- rhombohedral cadmium mercury zinc sulfide Cd3HgZn3S7 [R3m], neutral Cd vacancy defect (site 2 of 3), calculated in a cell of 42 atoms: BEEF-vdW (remark: doubtful: the moment doesn't fit the electron count, so bands are partly filled on this k-mesh) calculated widest gap in the density of states around E_F 0.974 eV, calculated gap between the highest occupied and lowest unoccupied levels 0.000 eV